Simulation summary

When Pb2Zn3SiP6 in C2, no. 5 is calculated with PET-OMat-S (machine-learned potential), the Voigt–Reuss–Hill shear modulus is 37.23 GPa, the polycrystalline Young's modulus (Hill) is 93.64 GPa, the νH is 0.258, the aggregate compressional wave velocity VP is 4.760 km s⁻¹, the speed of sound (shear waves, polycrystal) is 2.720 km s⁻¹ and the Debye temperature from elastic constants is 317.9 K.